First-principles data

We ran HSE06 (partly with r2SCAN force constants) + T-matrix and Boltzmann transport on a K$_\text{Si}$ center in 3C-carborundum (charge +1, 2 unpaired electrons, no free-carrier scattering, 1e20 defects/cm³) (remark: the same calculation in r2SCAN missed its lab check on dopants that give free carriers; the defect's scattering is probably a little low; leaves out scattering by the defect's spin or reorientation) and found that its defect contribution to the mean phonon scattering rate at 2 THz is 0.95 ns⁻¹, its defect contribution to the mean phonon scattering rate at 3 THz is 8.2 ns⁻¹, its defect contribution to the mean phonon scattering rate at 4 THz is 130 ns⁻¹, its defect contribution to the mean phonon scattering rate at 6 THz is 100 ns⁻¹, its defect contribution to the mean phonon scattering rate at 8 THz is 120 ns⁻¹ and its defect contribution to the mean phonon scattering rate at 12 THz is 100 ns⁻¹.
When a Mo$_\text{Al}$ center in cubic aluminium arsenide (charge +1, 2 unpaired electrons, no free-carrier scattering, 1e20 defects/cm³) is calculated with PBEsol (partly with r2SCAN force constants) + T-matrix and Boltzmann transport (remark: the same calculation in r2SCAN missed its lab check on dopants that give free carriers; the defect's scattering is probably a little low; leaves out scattering by the defect's spin or reorientation), the defect contribution to the mean phonon scattering rate at 0.5 THz is 0.035 ns⁻¹, the defect contribution to the mean phonon scattering rate at 1 THz is 0.71 ns⁻¹, the defect contribution to the mean phonon scattering rate at 1.5 THz is 6.7 ns⁻¹, the defect contribution to the mean phonon scattering rate at 2 THz is 84 ns⁻¹, the defect contribution to the mean phonon scattering rate at 3 THz is 55 ns⁻¹ and the defect contribution to the mean phonon scattering rate at 4 THz is 52 ns⁻¹.
When a Pt$_\text{Ge}$ center in germanium-I (neutral, 1e20 defects/cm³) is calculated with PBEsol (partly with r2SCAN force constants) + T-matrix and Boltzmann transport (remark: the same calculation in r2SCAN missed its lab check; rough, as its electronic state depends on the k-points; the host's gap nearly or wholly closes in this functional; rough, as an atom is too loosely held to be harmonic; the force constants are rough), the defect contribution to the mean phonon scattering rate at 0.5 THz is 71 ns⁻¹, the defect contribution to the mean phonon scattering rate at 1 THz is 33 ns⁻¹, the defect contribution to the mean phonon scattering rate at 1.5 THz is 64 ns⁻¹, the defect contribution to the mean phonon scattering rate at 2 THz is 80 ns⁻¹, the defect contribution to the mean phonon scattering rate at 3 THz is 72 ns⁻¹ and the defect contribution to the mean phonon scattering rate at 4 THz is 34 ns⁻¹.
We ran r2SCAN + T-matrix and Boltzmann transport on a W$_\text{In}$ center in cubic indium monophosphide [No. 216] (charge +1, 2 unpaired electrons, no free-carrier scattering, 1e20 defects/cm³) (remark: this method missed its lab check on dopants that give free carriers; the defect's scattering is probably a little low; leaves out scattering by the defect's spin or reorientation) and found that its defect contribution to the mean phonon scattering rate at 0.5 THz is 0.024 ns⁻¹, its defect contribution to the mean phonon scattering rate at 1 THz is 0.52 ns⁻¹, its defect contribution to the mean phonon scattering rate at 1.5 THz is 6.0 ns⁻¹, its defect contribution to the mean phonon scattering rate at 2 THz is 25 ns⁻¹ and its defect contribution to the mean phonon scattering rate at 3 THz is 17 ns⁻¹.
When a Mg$_\text{Al}$ center in α-aluminum(III) oxide (charge -1, no free-carrier scattering, 1e20 defects/cm³) is calculated with r2SCAN + T-matrix and Boltzmann transport (remark: this method missed its lab check on dopants that give free carriers; the defect's scattering is probably a little low), the defect contribution to the mean phonon scattering rate at 2 THz is 0.039 ns⁻¹, the defect contribution to the mean phonon scattering rate at 3 THz is 0.20 ns⁻¹, the defect contribution to the mean phonon scattering rate at 4 THz is 0.69 ns⁻¹, the defect contribution to the mean phonon scattering rate at 6 THz is 5.3 ns⁻¹, the defect contribution to the mean phonon scattering rate at 8 THz is 21 ns⁻¹ and the defect contribution to the mean phonon scattering rate at 12 THz is 59 ns⁻¹.
We ran HSE06 (partly with r2SCAN force constants) + T-matrix and Boltzmann transport on a N$_\text{O}$ center in magnesium monoxide (MgO) [No. 225] (charge +1, 2 unpaired electrons, no free-carrier scattering, 1e20 defects/cm³) (remark: the same calculation in r2SCAN missed its lab check on dopants that give free carriers; the defect's scattering is probably a little low; leaves out scattering by the defect's spin or reorientation) and found that its defect contribution to the mean phonon scattering rate at 2 THz is 3.0 ns⁻¹, its defect contribution to the mean phonon scattering rate at 3 THz is 16 ns⁻¹, its defect contribution to the mean phonon scattering rate at 4 THz is 48 ns⁻¹, its defect contribution to the mean phonon scattering rate at 6 THz is 110 ns⁻¹, its defect contribution to the mean phonon scattering rate at 8 THz is 140 ns⁻¹ and its defect contribution to the mean phonon scattering rate at 12 THz is 130 ns⁻¹.
We ran PBEsol (partly with r2SCAN force constants) + T-matrix and Boltzmann transport on an As$_\text{B}$ center in cubic boron nitride (charge +1, 1 unpaired electron, no free-carrier scattering, 1e20 defects/cm³) (remark: the same calculation in r2SCAN missed its lab check on dopants that give free carriers; the defect's scattering is probably a little low; leaves out scattering by the defect's spin or reorientation; from a small supercell, whose images affect the defect strongly) and found that its defect contribution to the mean phonon scattering rate at 3 THz is 1.1 ns⁻¹, its defect contribution to the mean phonon scattering rate at 4 THz is 4.5 ns⁻¹, its defect contribution to the mean phonon scattering rate at 6 THz is 89 ns⁻¹, its defect contribution to the mean phonon scattering rate at 8 THz is 520 ns⁻¹, its defect contribution to the mean phonon scattering rate at 12 THz is 110 ns⁻¹ and its defect contribution to the mean phonon scattering rate at 16 THz is 130 ns⁻¹.
We ran r2SCAN + T-matrix and Boltzmann transport on a F$_\text{O}$ center in m-hafnium(IV) oxide (threefold O site, charge -1, no free-carrier scattering, 1e20 defects/cm³) (remark: this method missed its lab check on dopants that give free carriers; the defect's scattering is probably a little low; the change in the bonds probably reaches beyond the atoms calculated; the host's anharmonic force constants fit less well than usual; sensitive to a small gap between the defect's levels) and found that its defect contribution to the mean phonon scattering rate at 1.5 THz is 2.5 ns⁻¹, its defect contribution to the mean phonon scattering rate at 2 THz is 9.5 ns⁻¹, its defect contribution to the mean phonon scattering rate at 3 THz is 66 ns⁻¹, its defect contribution to the mean phonon scattering rate at 4 THz is 75 ns⁻¹, its defect contribution to the mean phonon scattering rate at 6 THz is 72 ns⁻¹ and its defect contribution to the mean phonon scattering rate at 8 THz is 84 ns⁻¹.
When interstitial B in β-Si3N4 [P63/m] (charge +1, no free-carrier scattering, 1e20 defects/cm³) is calculated with HSE06 (partly with r2SCAN force constants) + T-matrix and Boltzmann transport (remark: the same calculation in r2SCAN missed its lab check on dopants that give free carriers; the defect's scattering is probably a little low; this method makes the pure crystal's conductivity far too high), the defect contribution to the mean phonon scattering rate at 2 THz is 0.74 ns⁻¹, the defect contribution to the mean phonon scattering rate at 3 THz is 13 ns⁻¹, the defect contribution to the mean phonon scattering rate at 4 THz is 14 ns⁻¹, the defect contribution to the mean phonon scattering rate at 6 THz is 110 ns⁻¹, the defect contribution to the mean phonon scattering rate at 8 THz is 100 ns⁻¹ and the defect contribution to the mean phonon scattering rate at 12 THz is 130 ns⁻¹.
When a Sn$_\text{C}$ center in cubic diamond (carbon) (neutral, 1e20 defects/cm³) is calculated with HSE06 (partly with r2SCAN force constants) + T-matrix and Boltzmann transport (remark: the same calculation in r2SCAN missed its lab check; from a small supercell, whose images affect the defect strongly), the defect contribution to the mean phonon scattering rate at 4 THz is 8.4 ns⁻¹, the defect contribution to the mean phonon scattering rate at 6 THz is 630 ns⁻¹, the defect contribution to the mean phonon scattering rate at 8 THz is 210 ns⁻¹, the defect contribution to the mean phonon scattering rate at 12 THz is 69 ns⁻¹, the defect contribution to the mean phonon scattering rate at 16 THz is 110 ns⁻¹ and the defect contribution to the mean phonon scattering rate at 24 THz is 110 ns⁻¹.
We ran PBEsol (partly with r2SCAN force constants) + T-matrix and Boltzmann transport on B on N's site in wurtzite AlN [P63mc] (charge -2, no free-carrier scattering, 1e20 defects/cm³) (remark: the same calculation in r2SCAN missed its lab check on dopants that give free carriers; the defect's scattering is probably a little low; the change in the bonds probably reaches beyond the atoms calculated) and found that its defect contribution to the mean phonon scattering rate at 2 THz is 1.0 ns⁻¹, its defect contribution to the mean phonon scattering rate at 3 THz is 47 ns⁻¹, its defect contribution to the mean phonon scattering rate at 4 THz is 23 ns⁻¹, its defect contribution to the mean phonon scattering rate at 6 THz is 75 ns⁻¹, its defect contribution to the mean phonon scattering rate at 8 THz is 86 ns⁻¹ and its defect contribution to the mean phonon scattering rate at 12 THz is 90 ns⁻¹.
We ran r2SCAN + T-matrix and Boltzmann transport on a Fe$_\text{B}$ center in zinc-blende boron monoarsenide (neutral, 1 unpaired electron, 1e20 defects/cm³) (remark: this method missed its lab check; leaves out scattering by the defect's spin or reorientation; rough, as its spin state depends on the k-points) and found that its defect contribution to the mean phonon scattering rate at 1.5 THz is 220 ns⁻¹, its defect contribution to the mean phonon scattering rate at 2 THz is 380 ns⁻¹, its defect contribution to the mean phonon scattering rate at 3 THz is 60 ns⁻¹, its defect contribution to the mean phonon scattering rate at 4 THz is 130 ns⁻¹, its defect contribution to the mean phonon scattering rate at 6 THz is 79 ns⁻¹ and its defect contribution to the mean phonon scattering rate at 8 THz is 61 ns⁻¹.
When a Cr$_\text{In}$ center in IGZO (ZnInGaO$_4$) [No. 160] (ordered model, neutral, 3 unpaired electrons, 1e20 defects/cm³) is calculated with r2SCAN + T-matrix and Boltzmann transport (remark: this method missed its lab check; leaves out scattering by the defect's spin or reorientation; the real, disordered material conducts heat much less well), the defect contribution to the mean phonon scattering rate at 0.5 THz is 0.0067 ns⁻¹, the defect contribution to the mean phonon scattering rate at 1 THz is 0.10 ns⁻¹, the defect contribution to the mean phonon scattering rate at 1.5 THz is 0.57 ns⁻¹, the defect contribution to the mean phonon scattering rate at 2 THz is 1.5 ns⁻¹, the defect contribution to the mean phonon scattering rate at 3 THz is 21 ns⁻¹ and the defect contribution to the mean phonon scattering rate at 4 THz is 31 ns⁻¹.
When Si on N's site in wurtzite GaN [P63mc] (charge -1, no free-carrier scattering, 1e20 defects/cm³) is calculated with PBEsol (partly with r2SCAN force constants) + T-matrix and Boltzmann transport (remark: the same calculation in r2SCAN missed its lab check on dopants that give free carriers; the defect's scattering is probably a little low; the change in the bonds probably reaches beyond the atoms calculated), the defect contribution to the mean phonon scattering rate at 1 THz is 0.12 ns⁻¹, the defect contribution to the mean phonon scattering rate at 1.5 THz is 0.66 ns⁻¹, the defect contribution to the mean phonon scattering rate at 2 THz is 2.6 ns⁻¹, the defect contribution to the mean phonon scattering rate at 3 THz is 36 ns⁻¹, the defect contribution to the mean phonon scattering rate at 4 THz is 100 ns⁻¹ and the defect contribution to the mean phonon scattering rate at 6 THz is 72 ns⁻¹.
We ran r2SCAN + T-matrix and Boltzmann transport on As on O's site in beta-Ga2O3 [C2/m] (threefold (two tetrahedral Ga neighbors) O site, charge +1, no free-carrier scattering, 1e20 defects/cm³) (remark: this method missed its lab check on dopants that give free carriers; the defect's scattering is probably a little low) and found that its defect contribution to the mean phonon scattering rate at 1.5 THz is 4.7 ns⁻¹, its defect contribution to the mean phonon scattering rate at 2 THz is 98 ns⁻¹, its defect contribution to the mean phonon scattering rate at 3 THz is 120 ns⁻¹, its defect contribution to the mean phonon scattering rate at 4 THz is 120 ns⁻¹ and its defect contribution to the mean phonon scattering rate at 6 THz is 110 ns⁻¹.
When an Al$_\text{i}$ center in zinc-blende gallium monoarsenide (charge +3, no free-carrier scattering, 1e20 defects/cm³) is calculated with HSE06 (partly with r2SCAN force constants) + T-matrix and Boltzmann transport (remark: the same calculation in r2SCAN missed its lab check on dopants that give free carriers; the defect's scattering is probably a little low), the defect contribution to the mean phonon scattering rate at 0.5 THz is 0.010 ns⁻¹, the defect contribution to the mean phonon scattering rate at 1 THz is 0.27 ns⁻¹, the defect contribution to the mean phonon scattering rate at 1.5 THz is 4.0 ns⁻¹, the defect contribution to the mean phonon scattering rate at 2 THz is 69 ns⁻¹, the defect contribution to the mean phonon scattering rate at 3 THz is 54 ns⁻¹ and the defect contribution to the mean phonon scattering rate at 4 THz is 230 ns⁻¹.
When a C$_\text{Si}$ center in elemental silicon-I (neutral, 1e20 defects/cm³) is calculated with HSE06 (partly with r2SCAN force constants) + T-matrix and Boltzmann transport (remark: the same calculation in r2SCAN missed its lab check), the defect contribution to the mean phonon scattering rate at 1 THz is 0.022 ns⁻¹, the defect contribution to the mean phonon scattering rate at 1.5 THz is 0.12 ns⁻¹, the defect contribution to the mean phonon scattering rate at 2 THz is 0.46 ns⁻¹, the defect contribution to the mean phonon scattering rate at 3 THz is 4.2 ns⁻¹, the defect contribution to the mean phonon scattering rate at 4 THz is 33 ns⁻¹ and the defect contribution to the mean phonon scattering rate at 6 THz is 120 ns⁻¹.
We ran HSE06 (partly with r2SCAN force constants) + T-matrix and Boltzmann transport on a Ga$_\text{Be}$ center in wurtzite beryllium monoxide (charge +1, no free-carrier scattering, 1e20 defects/cm³) (remark: the same calculation in r2SCAN missed its lab check on dopants that give free carriers; the defect's scattering is probably a little low) and found that its defect contribution to the mean phonon scattering rate at 3 THz is 5.2 ns⁻¹, its defect contribution to the mean phonon scattering rate at 4 THz is 41 ns⁻¹, its defect contribution to the mean phonon scattering rate at 6 THz is 330 ns⁻¹, its defect contribution to the mean phonon scattering rate at 8 THz is 91 ns⁻¹, its defect contribution to the mean phonon scattering rate at 12 THz is 70 ns⁻¹ and its defect contribution to the mean phonon scattering rate at 16 THz is 76 ns⁻¹.
When Ti on In's site in zinc-blende InAs [F-43m] (charge +1, no free-carrier scattering, 1e20 defects/cm³) is calculated with PBEsol (partly with r2SCAN force constants) + T-matrix and Boltzmann transport (remark: the same calculation in r2SCAN missed its lab check on dopants that give free carriers; the defect's scattering is probably a little low; the host's gap nearly or wholly closes in this functional), the defect contribution to the mean phonon scattering rate at 0.5 THz is 0.25 ns⁻¹, the defect contribution to the mean phonon scattering rate at 1 THz is 9.8 ns⁻¹, the defect contribution to the mean phonon scattering rate at 1.5 THz is 51 ns⁻¹ and the defect contribution to the mean phonon scattering rate at 2 THz is 61 ns⁻¹.
We ran r2SCAN + T-matrix and Boltzmann transport on a Zn$_\text{i}$ center in 3C-gallium monophosphide (charge +2, no free-carrier scattering, 1e20 defects/cm³) (remark: this method missed its lab check on dopants that give free carriers; the defect's scattering is probably a little low) and found that its defect contribution to the mean phonon scattering rate at 0.5 THz is 0.012 ns⁻¹, its defect contribution to the mean phonon scattering rate at 1 THz is 0.29 ns⁻¹, its defect contribution to the mean phonon scattering rate at 1.5 THz is 3.2 ns⁻¹, its defect contribution to the mean phonon scattering rate at 2 THz is 42 ns⁻¹ and its defect contribution to the mean phonon scattering rate at 3 THz is 76 ns⁻¹.
We ran HSE06 (partly with r2SCAN force constants) + T-matrix and Boltzmann transport on a Rh$_\text{In}$ center in bixbyite diindium trioxide (S6-symmetric In site, neutral, 1e20 defects/cm³) (remark: the same calculation in r2SCAN missed its lab check) and found that its defect contribution to the mean phonon scattering rate at 0.5 THz is 0.0084 ns⁻¹, its defect contribution to the mean phonon scattering rate at 1 THz is 0.11 ns⁻¹, its defect contribution to the mean phonon scattering rate at 1.5 THz is 0.48 ns⁻¹, its defect contribution to the mean phonon scattering rate at 2 THz is 1.5 ns⁻¹, its defect contribution to the mean phonon scattering rate at 3 THz is 18 ns⁻¹ and its defect contribution to the mean phonon scattering rate at 4 THz is 27 ns⁻¹.
We ran r2SCAN + T-matrix and Boltzmann transport on Be on Zn's site in wurtzite ZnO [P63mc] (neutral, 1e20 defects/cm³) (remark: this method missed its lab check; the longest shear waves are probably too slow) and found that its defect contribution to the mean phonon scattering rate at 0.5 THz is 0.048 ns⁻¹ and its defect contribution to the mean phonon scattering rate at 1 THz is 0.55 ns⁻¹.
We ran PBEsol (partly with r2SCAN force constants) + T-matrix and Boltzmann transport on a Ni$_\text{Si}$ center in zinc-blende Ge$_{0.5}$Si$_{0.5}$ (ordered model, neutral, 1e20 defects/cm³) (remark: the same calculation in r2SCAN missed its lab check; rough, as its electronic state depends on the k-points; the real, disordered material conducts heat much less well; the force constants are rough; sensitive to a small gap between the defect's levels) and found that its defect contribution to the mean phonon scattering rate at 0.5 THz is 1.5 ns⁻¹, its defect contribution to the mean phonon scattering rate at 1 THz is 400 ns⁻¹, its defect contribution to the mean phonon scattering rate at 1.5 THz is 210 ns⁻¹, its defect contribution to the mean phonon scattering rate at 2 THz is 55 ns⁻¹, its defect contribution to the mean phonon scattering rate at 3 THz is 96 ns⁻¹ and its defect contribution to the mean phonon scattering rate at 4 THz is 89 ns⁻¹.